DFT-HSE06 predicts that Au on As's site in monoclinic As2Se3 [P21/c] (on the 4e site with 3 Se neighbours at a mean 2.43 Å, with the pure elements as reservoirs) (remark: not checked against measurements) has a formation energy (EF = Eg/2) of 1.31 eV, a thermodynamically stable charge state at EF = E_VBM + Eg/2 of -1 e, a formation energy (charge +2, Fermi level at VBM) of 0.56 eV, a formation energy (charge -1, Fermi level at VBM) of 2.33 eV and a formation energy (charge -2, Fermi level at VBM) of 3.82 eV.
DFT-PBEsol gives polar orthorhombic (Pca21) Hf0.5Zr0.5O2 with Ti on 12.5% of the cation sites ((111) film at +2% biaxial strain, one quasi-random Hf14Zr14Ti4O64 cell, single domain, axis 1 the long one and 3 along the polarization as counted from fluorite) (remark: not checked against measurements) a stiffness tensor element c11 of 135 GPa, a stiffness tensor element c22 of 307 GPa, a stiffness tensor element c33 of 323 GPa, a stiffness tensor element c23 of 75 GPa, a stiffness tensor element c13 of 5 GPa and a stiffness tensor element c12 of 19 GPa.
r2SCAN + transition-state theory predicts that interstitial H in amorphous In-Ga oxide (In:Ga = 1:5) (180-atom sample no. 6) (remark: a learned potential made the glass; not checked against measurements) has a kinetic isotope effect for diffusion, DH/DD, at 100 °C of 1.6 and a kinetic isotope effect for diffusion, DH/DD, at 200 °C of 1.5.
harmonic transition-state theory on optB88-vdW//rev-vdW-DF2 gives the reaction H2O* → OH* + H* on Ir(111) precovered with 3.1 acac per nm² (1.61 nm² cell, acac: acetylacetonate) (remark: the same calculation in rev-vdW-DF2 missed its lab check on clean surfaces' barriers; the layer has a lower arrangement that the search missed; the barrier may be too high, as the path starts above the reactants' lowest state; counts from the reactant's rearranged layer; the top may be too high, as its layer is in a higher form than the reactant's; the search may have missed a lower arrangement of the layer; any barrier to entering the layer is left out) a base-10 logarithm of the reaction probability per incident gas molecule at 300 °C, if not blocked by the layer of -2.3.
DFT-r2SCAN gives substitutional lanthanum on an zirconium site in a-Ni50Zr50 (mean over sites) (remark: a learned potential made the glass) an electrons lost by La according to Bader charge analysis of 0.80 e, a volume enclosed by the zero-flux surfaces around La of 21.1 Å^3, a m_La of 0 μ_B and a separation of the lanthanum atom from its closest neighbor of 2.63 Å.
PBEsol on HSE06 geometries predicts that the Al-Ti pair (Al_Hf–Ti_Hf) in ferroelectric orthorhombic HfO2 (charge 0, spin 1/2, about C1 symmetry, nucleus: Al with 6 O at 1.88 to 2.03 Å, part of the defect, 1.88 Å from the atom with the most spin) (remark: a lower, rearranged state exists; the electron may be partly the host's own; the isotropic part lacks core polarization) has a ²⁷Al isotropic hyperfine coupling constant of -25.6 MHz and an axial part b of the aluminum-27 hyperfine interaction (A∥ = A_iso + 2b) of 1.04 MHz.
r2SCAN with semicore states gives an O atom (bonded to 2 In and 1 Ga at 1.86 to 2.10 Å) in a-InGaZnO (In:Ga:Zn = 3:2:1) (defect-free, quenched sample 5) (remark: such values missed their lab check; a learned potential made the glass) a ¹⁷O QCC (C_Q) of 5.31 MHz.
HSEsol gives the Ge-Mg pair (Ge_Al–Mg_Al) in 2H-AlN (in its lowest form at each charge) (remark: the pair may not be bound; not checked against measurements) a relaxation volume in charge state -2 with the Fermi level at the valence band maximum of 13.8 Å^3, a V_rel (q = -2, EF = CBM) of 0.2 Å^3, a dE_f/dε_∥ ((001) biaxial strain, tension positive, charge state -2, EF = E_VBM) of -375 meV/%, a strain derivative of the defect formation energy for uniaxial stress along [100] (tensile strain positive), charge state -2, EF at the VBM, minimum over defect orientations of -137 meV/% and a maximum strain derivative of the defect formation energy over orientations, uniaxial tension along [100], charge state -2, Fermi level at the VBM of -127 meV/%.
LAK on r2SCAN geometries predicts that an O atom (bonded to 1 In and 2 Ga; 3.97 Å from the defect) at interstitial H (charge -1; as a hydroxyl; nearest metals In at 2.4 Å, In at 2.5 Å, In at 2.5 Å, In at 2.6 Å and Ga at 3.0 Å) in indium gallium oxide (amorphous, 2 In per 1 Ga) (remark: such values missed their lab check; a learned potential made the glass; metals trap two of the electrons, and in HSE06 such forms are almost never as stable as charge +1; includes a lasting rearrangement of the glass) has a ¹⁷O QCC (C_Q) of 3.70 MHz.
DFT-HSE06 gives Hg at a substitutional site in diamond-cubic Ge (at the measured lattice, charge -1, spin 1/2, about Cs symmetry, nucleus: Hg with 4 Ge at 2.50 to 2.59 Å, part of the defect, 2.59 Å from the atom with the most spin) (remark: probably depends on the cell's size; sensitive to the k-mesh; the isotropic part lacks core polarization) a smallest-magnitude principal value of the ¹⁹⁹Hg hyperfine tensor of -96.4 MHz, a ¹⁹⁹Hg hyperfine tensor eigenvalue of intermediate absolute value of -450 MHz and a ¹⁹⁹Hg hyperfine tensor eigenvalue of largest absolute value of -462 MHz.
DD-PBE0 on HSE06 geometries gives the Hf-Zn pair (Hf_Al–Zn_Al) in α-Al2O3 (charge +1, spin 1/2, about C1 symmetry, nucleus: O with 3 Al at 1.84 to 1.94 Å and 1 Zn at 1.91 Å, 3.08 Å from the atom with the most spin) (remark: HSE06, which gave the structure, may spread the hole too far) an a_iso(¹⁷O) of -5.31 MHz, a ¹⁷O anisotropic HFCC A_aniso (A∥ = A_iso + 2A_aniso) of -10.1 MHz, a ¹⁷O quadrupolar coupling constant CQ of 2.27 MHz and a N↑ − N↓ in the atom's Voronoi cell of 0.056 electrons.
r2SCAN molecular dynamics gives the recoil ejection of SiCl from the surface of Si0.5Ge0.5(100)-(2×1), with one H on each dimer atom, then modified (H replaced by Cl: 3.3 per nm²) (kick along the outward normal to the group SiCl as a whole, which has 3 Si-Ge bonds to the surface and whose Si lies 1.93 Å below the highest atom, 1.22 nm² cell at 0 K, one trajectory after a recoil of 8.046 eV) a peak restoring force F_max on SiCl of 4.17 eV/Å, an outward normal displacement Δz of SiCl at the force maximum of 1.08 Å, an off-normal angle of the SiCl trajectory as it gets clear of the surface of 49 deg, a translational kinetic energy of SiCl parallel to the surface at the moment of escape of 0.45 eV, a kinetic part of the SiCl rovibrational energy at escape of 0.22 eV and a slab kinetic energy as SiCl clears the surface of 0.64 eV.
DFT-HSE06 predicts that the B-Ga pair (B_C–Ga_Si) in 4H-SiC (4H polytype, charge -1, spin 1/2, on the hexagonal site of Si and the quasi-cubic site of C, about Cs symmetry) has a total spin population on the B atoms of 0.42 electrons, a total spin population on the C atoms of 0.34 electrons, a total spin population on the Ga atoms of 0.15 electrons and a total spin population on the Si atoms of 0.09 electrons.
r2SCAN+rVV10 gives a C atom (bonded to 3 H and C) of intact adsorbed EtNH2 on pristine RuAl(110) (coverage 1.00 per nm²) a shortest C–H bond length of 1.09 Å, a longest C–H bond length of 1.11 Å, a bonded C–C distance of 1.51 Å and a height above the topmost non-hydrogen atom of the adsorbate-free surface of 3.1 Å.
PBE0-D3(BJ) on a saddle from the learned potential OrbMol-v2 predicts that the gas-phase ligand exchange Pt(CH3)3Cp + Zn(C2H5)2 → Pt(C2H5)(CH3)2Cp + Zn(C2H5)(CH3) (remark: not checked against measurements; DFT didn't confirm this saddle) has a TS electronic energy relative to the isolated reactants (singlet surface, step 1 of 2) of 145.5 kJ mol⁻¹.
RPBE on rescaled r2SCAN geometries gives an unsupported (111) film with a thickness of 1.24 nm, made of Cu [Fm-3m] (6 atomic layers, with 9 Cl atoms/nm² adsorbed in an ordered layer on the top face) (remark: this method missed its lab check on elements' work functions) a WF (avg. of top and bottom faces) of 4.98 eV.
r2SCAN+rVV10 gives the reaction O-WF5* + AcOH → O-WF4(OAc)* + HF (co-reactant's ligand exchange; following O-H* + WF6 → O-WF5* + HF; the grafted W is bonded to one O of the surface) on α-cristobalite SiO2(101) with a single-silanol density of 4.9 nm⁻² (1.63 nm² cell) (remark: charges from the smooth valence density) an effective Bader charge at the TS geometry of the W atom taking part in the reaction of 3.34 e, an effective Bader charge at the TS geometry of the F atom taking part in the reaction of -0.79 e and an effective Bader charge at the TS geometry of the H atom taking part in the reaction of 0.73 e.
HSE06 on r2SCAN geometries predicts that an H atom (neighbours Zn at 1.58 Å (which has 3 O), Zn at 1.78 Å (4 O); nearest O at 2.64 and 2.94 Å) at an O vacancy holding one H (charge +1; as H on metal; the missing O was bonded to 1 Ga and 2 Zn; nearest metals Zn at 1.6 Å, Zn at 1.9 Å, Ga at 2.8 Å, Ga at 3.2 Å and Ga at 3.4 Å) in gallium zinc oxide (amorphous, 1 Ga per 1 Zn) (remark: such values missed their lab check, which had only other elements; a learned potential made the glass; includes a lasting rearrangement of the glass) has a NQCC C_Q for ²H of 0.061 MHz and a ηQ of 0.55.
BEEF-vdW on rev-vdW-DF2 geometries predicts that an ordered monolayer of the phosphonic acid C6H6F9O3P (R-PO(OH)2 → RPO3H* + ½ H2, R = 1H,1H,2H,2H-perfluorohexyl) on unmodified aluminum (111) (2.42 molecules per nm², 1 per cell) (remark: this kind of calculation missed its lab check; such changes were mostly too negative; a thicker slab binds a little more weakly) has a work function shift ΔΦ on coating of -0.62 eV.
RPBE on r2SCAN geometries gives Y migration by the vacancy mechanism in Nb [Im-3m] (on Nb's site, paired with a vacancy of Nb) (remark: the same calculation in r2SCAN missed its lab check on differences between solutes) an intrinsic diffusion activation energy (equilibrium vacancies) of 2.57 eV and an extrinsic diffusion activation energy (fixed vacancy concentration) of -0.04 eV.
RPBE//rev-vdW-DF2 gives Al(N(CH3)2)3 adsorbed on Al-terminated θ-CuAl2(001) precovered with 2.2 Me-amd per nm² (1.83 nm² cell, Me-amd: N,N'-dimethylacetamidinate) (remark: the same calculation in rev-vdW-DF2 missed its lab check on clean surfaces; the layer rearranges into a higher form than its reference, and a lower one may exist; the layer has a lower arrangement that the search missed) a binding energy to the surface (negative if bound) of 1.17 eV and a change in E_ads with respect to the pristine surface (positive = less strongly bound) of 2.24 eV.
a mean-field microkinetic model on RPBE//rev-vdW-DF2 (worse than guessing on published processes) predicts that ABC-type thermal ALD of CoSi2 (A = Co(acac)3, B = SiCl4, C = H2) on the Co,Si-terminated CoSi2(110) surface (doses: 10 Pa for 2 s then 100 Pa for 10 s then 100 Pa for 10 s, with 5 s purges, acac: acetylacetonate) (remark: this model missed its lab check; the model has no sink for the precursor's carbon, so any that stays limits growth; some by-products' volatility is assumed; saturation is unsure, as dense layers rebuild the surface; no growth of CoSi2; that may be false, as this functional puts deposition too far uphill) has a net number of Co atoms deposited per unit area per cycle at 100 °C of 0.00 atoms/nm², a net number of Si atoms deposited per unit area per cycle at 100 °C of 0.00 atoms/nm², a net number of Co atoms deposited per unit area per cycle at 200 °C of 0.00 atoms/nm², a net number of Si atoms deposited per unit area per cycle at 200 °C of 0.00 atoms/nm², a net number of Co atoms deposited per unit area per cycle at 300 °C of 0.00 atoms/nm² and a net number of Si atoms deposited per unit area per cycle at 300 °C of 0.00 atoms/nm².
DFT-r2SCAN gives Mo on Ni's site in NiSi2 [Fm-3m] a QTAIM atomic charge q(Mo) of -0.30 e, a Mo site moment, m(Mo) of 0 μ_B, a relaxation volume of 7.5 Å^3 and a shortest Mo-Si interatomic distance of 2.42 Å.
ωB97X-D3(BJ) predicts that the reactant complex of the gas-phase protolysis WO2(OH)Cl + H2O → WO2(OH)2 + HCl (singlet) has a hydrogen–chlorine distance for the bond that the reaction forms of 2.72 Å and a hydrogen-chlorine bond order from Mayer analysis for the bond that the reaction forms of 0.00.